Calculated properties

PET-OMat-S (machine-learned potential) predicts that TiFePb intermetallic in P63/mmc (remark: not the ground state; without LO-TO splitting) has a top optical phonon of 242 cm⁻¹.